DFT results

formula & case & method & remark & calculated mean energy of the second-lowest majority-spin V d level in the gap (above the valence band edge) [eV] & calculated bottom of the second-lowest majority-spin V d level in the gap (above the valence band edge) [eV] & calculated top of the second-lowest majority-spin V d level in the gap (above the valence band edge) [eV] & filling of the second-lowest majority-spin V d level in the gap [%] & share on V of the second-lowest majority-spin V d level in the gap [%] \\
\hline
rhombohedral InGaZnO$_4$ (R3m) with V substituting for 11.1% of the In (1.4×10²¹ dopants per cm³) & crystal with separate Ga and Zn layers, neutral dopants in a periodic supercell, undoped r2SCAN lattice parameters, C$_s$ site symmetry, without SOC & TASK on r2SCAN geometries & not checked against measurements; another form is close in energy, and other methods may prefer it; the relaxation didn't fully converge & 2.62 & 2.61 & 2.63 & 0.0 & 90 \\
P63mc 4H-SiC with 6.25% V occupancy of the Si sublattice (3.0×10²¹ cm⁻³) & periodic array of neutral dopants, site beside 4 C (quasi-cubic), at the undoped r2SCAN lattice, no spin-orbit coupling & HSE06 on r2SCAN geometries & not checked against measurements & 1.94 & 1.91 & 1.99 & 0.0 & 80 \\